hydroxylated m-ZrO2(-111) slab with 4.5 bridge-bonded OH per nm² of surface, O atom (in C2H3O2; bonded to C, and to Zr of the surface) of reacted acetic acid (split into C2H3O2 (on Zr) and H (on O)), adsorbate coverage of 0.75 per nm² | PBEsol ΔSCF on r²SCAN+rVV10 geometries (remark: not checked against measurements; other products may be lower) | O 1s BE shift (reference: O attached to C in AcOH vapor) -1.79 eV
bixbyite In2O3 (Ia-3), Ca on In's site, charge -1, on the In site with 6 O at 2.18 Å, atom: O with 3 In at 2.09 to 2.20 Å and 1 Ca at 2.31 Å, 2.3 Å from the defect | PBEsol ΔSCF on r²SCAN geometries (remark: such values missed their lab check) | ΔBE(O 1s) vs. defect-free bulk -0.65 eV
amorphous In-Ga-Zn-O (In:Ga:Zn = 4:1:1), O atom (neighbours Ga at 1.80 Å (which has 4 O), In at 2.13 Å (6 O), In at 2.14 Å (6 O)), non-defective cell, melt-quench realization 4 | r²SCAN ΔSCF (remark: not checked against measurements; a learned potential made the glass) | O 1s core-level shift (CLS) from the mean O binding energy in the pristine film 0.16 eV
indium gallium zinc oxide (P2/m), tungsten dopant on an indium site, Ga and Zn ordered in rows, charge +3, on the In site with 6 O at 2.15 to 2.21 Å, atom: O with 1 W at 1.87 Å, 1 Zn at 2.15 Å and 2 In at 2.30 to 2.48 Å, 1.9 Å from the defect | PBEsol ΔSCF on r²SCAN geometries (remark: such values missed their lab check) | O 1s XPS chemical shift vs. the equivalent site in the defect-free crystal 1.46 eV | ΔEB(O 1s) relative to the perfect-crystal O site average 1.22 eV
bare Ru(0001), O atom (in C4H11OSi; bonded to C and Si) of reacted SiMe3(OEt) (split into C4H11OSi (on Ru) and CH3 (on Ru)), coverage 0.99 per nm² | r²SCAN ΔSCF on r²SCAN+rVV10 geometries (remark: not checked against measurements; other products may be lower) | core-level O 1s binding-energy shift (relative to O bonded to C and Si in gaseous SiMe3(OEt), after adding the adsorbate-free surface's work function) -0.99 eV | initial-state part of the O 1s shift (relative to O bonded to C and Si in gaseous SiMe3(OEt), after adding the adsorbate-free surface's work function) 1.36 eV | final-state (screening) part of the O 1s shift (relative to O bonded to C and Si in gaseous SiMe3(OEt), after adding the adsorbate-free surface's work function) -2.35 eV
CH3-functionalized a-SiO2 with 4.1 Si-CH3 sites per nm², O atom (in a molecule with no bond to the surface; bonded to H and S; donating an H bond to O) of intact adsorbed MeSO3H, adsorbate coverage of 0.69 per nm² | r²SCAN ΔSCF on r²SCAN+rVV10 geometries (remark: not checked against measurements; one small patch, and a learned potential made the glass) | core-level O 1s binding-energy shift (relative to O bonded to H and S in gaseous MeSO3H) -2.01 eV | initial-state part of the O 1s shift (relative to O bonded to H and S in gaseous MeSO3H) -0.89 eV | final-state (screening) part of the O 1s shift (relative to O bonded to H and S in gaseous MeSO3H) -1.12 eV
amorphous In-Ga-Zn-O (In:Ga:Zn = 1:3:2), O atom (neighbours Ga at 1.85 Å (which has 4 O), Ga at 1.86 Å (4 O), Zn at 2.22 Å (4 O), Zn at 2.24 Å (4 O); 2.52 Å from the defect) at an O vacancy holding one H (charge +1; as H on metal; the missing O was bonded to 1 Ga and 3 Zn; nearest metals Ga at 1.7 Å, Zn at 2.1 Å, Zn at 2.1 Å, Zn at 2.3 Å and Ga at 3.0 Å) | HSE06 ΔSCF on r²SCAN geometries (remark: not checked against measurements; a learned potential made the glass; without the cell's charged background, about 0.2 eV higher per unit of positive charge) | O 1s core-level shift (CLS) from the mean O binding energy in the pristine film 0.63 eV
Si(100)-(2×1):H with H–Si–Si–H dimers, O atom (in C5H9O2; bonded to C, and to Si of the surface; accepting an H bond from O) of reacted acetylacetone (enol) (turned into C5H9O2 (with H from the slab, on Si)), adsorbate coverage of 0.85 per nm² | r²SCAN ΔSCF on r²SCAN+rVV10 geometries (remark: not checked against measurements; other products may be lower) | chemical shift ΔEb of the O 1s photoelectron line against C-bonded O in acetylacetone vapour -0.88 eV | initial-state part of the O 1s shift (relative to O bonded to C in gaseous Hacac) 0.87 eV | final-state (screening) part of the O 1s shift (relative to O bonded to C in gaseous Hacac) -1.75 eV
amorphous HfO2/monolayer MoS2 stack, O atom (bonded to 2 Hf at 1.89 to 2.07 Å with an angle of 144°; 0.0 Å from the defect's centre; 2.0 Å into the amorphous HfO2 from the interface) at an O dangling bond (backed by one Hf) (charge -1; 2.0 Å into the amorphous HfO2 from the interface) in a stack | PBEsol ΔSCF on HSE06+D3(BJ) geometries (remark: atoms' shifts narrowly missed their lab check; one small model of the interface) | EB − ⟨EB⟩ for O 1s (average taken inside the amorphous HfO2 without the defect) -1.34 eV | initial-state component of the O 1s binding-energy shift, referenced to the average peak position inside the pristine a-HfO2 -1.24 eV | O 1s binding energy shift arising from final-state effects, relative to the average line inside the amorphous HfO2 in the absence of the defect -0.10 eV
amorphous Al2O3 film with TaN(001) top and bottom electrodes and 4.8 × 10¹⁴ cm⁻² of extra oxygen, O atom (bonded to 4 Al at 1.87 to 2.01 Å; 3.8 Å into the amorphous Al2O3 from the electrode's outer plane) in a stack | PBEsol ΔSCF on r²SCAN geometries (remark: atoms' shifts narrowly missed their lab check; one small model of the interface; the stack has a lower, rebuilt form; the shift's zero is unsure by a few tenths of an eV) | ΔBE(O 1s) vs. the mean in amorphous Al2O3 at 3–5.5 Å from the metal 1.34 eV | initial-state part of the O 1s XPS chemical shift, measured from the mean peak position 3–5.5 Å away from the metal in the amorphous Al2O3 1.52 eV | final-state contribution to the O 1s core-level shift relative to the mean line in amorphous Al2O3 3 to 5.5 Å from the metal -0.18 eV
hydroxylated monoclinic HfO2(-111), with 2.3 terminal OH and 2.3 bridging OH per nm², O atom (bonded to C, and to Hf of the surface) of intact adsorbed HCOOH, coverage 0.76 per nm² | r²SCAN ΔSCF on r²SCAN+rVV10 geometries (remark: not checked against measurements; at best metastable, as a reacted form is lower) | O 1s BE shift (reference: O attached to C in HCOOH vapor) -1.04 eV | initial-state contribution to the O 1s core-level shift relative to O bonded to C in gas-phase HCOOH 0.76 eV | O 1s BE shift due to final-state effects, referenced to O bound to C in HCOOH vapor -1.80 eV
pristine (010) facet of Pnma NiSi (smallest lattice constant b), O atom (in C5MoO5; bonded to C; one of 5 alike) of reacted Mo(CO)6 (split into C5MoO5 (on Ni and Si) and CO (on Ni)), adsorbate coverage of 0.89 per nm² | r²SCAN ΔSCF on r²SCAN+rVV10 geometries (remark: not checked against measurements; the thin slab distorts; the surface is metastable, as it has a lower form; other products may be lower; a charge-transfer final state, so the main line may lie higher) | O 1s XPS chemical shift (work function of the adsorbate-free surface added) from O bound to C in gas-phase molybdenum hexacarbonyl -2.28 eV | final-state (screening) part of the O 1s shift (relative to O bonded to C in gaseous hexacarbonylmolybdenum, after adding the adsorbate-free surface's work function) -2.17 eV